Simulation summary

[DFT-HSE06] BaTi2AlO6 (barium titanium aluminum oxide) (Cm), neutral hydrogen at an interstitial site (H_{i}), supercell of 30 atoms (remark: doubtful: the run may have ended in a false, metastable or unconverged electronic or spin state): theoretical highest occupied to lowest unoccupied eigenvalue gap = 0.000 eV, maximum local spin moment = 0.656 μ_B
[DFT-PBEsol] CsCl-type RuV, substitutional scandium impurity at the vanadium site (Sc_{V}), 1/16 substitution: substitution energy E_sub = -0.82 eV